Calculated properties

Q: What does r²SCAN give for Si3CO8 [No. 5]?
A: The energy of mixing from SiO2 and CO2 in the P1 structure is 45.87 meV/atom.